orthorhombic Ag2LaLuO2 (Imma) by DFT-HSE06 (remark: doubtful: the cell and its end members may not have kept one structure) → ΔH_mix relative to LaAgO (P4/nmm) and LuAgO (P4/nmm) 9.899 meV per atom